- Sc3SnC (space group Pm-3m): LAK formation energy from the elements -0.8 eV/atom
- Rh2ZnGe (space group Fm-3m): HSE (remark: doubtful: it includes the strain energy of another functional's geometry) formation energy from the elements -0.7 eV/atom